First-principles data

(101)-oriented alpha-cristobalite SiO2 with 4.9 Q3 Si-OH surface sites per nm², band of the Hf-N stretch of N bonded to two C and Hf (mixed with the rock of CH3 bonded to N; 2 modes per cell) at the reacting site after the step Hf-O-H* + Hf(NMe2)4 → Hf-O-Hf(NMe2)3* + HNMe2 (earlier: HfCl4 binds at O-H and loses Cl as HCl, then H2O replaces the grafted group's Cl with OH, releasing HCl (three times)), computational cell 1.6 nm² in area; rev-vdW-DF2 (remark: the product may have lower forms); mean bond length ⟨r⟩ of the stretching bonds: 2.044 Å